Simulation summary

platinum gold fluoride (PtAuF4) in C2/m | PBEsol | wavenumber of the lowest-lying optical phonon at the Brillouin zone centre (negative if imaginary) -50.55 cm-1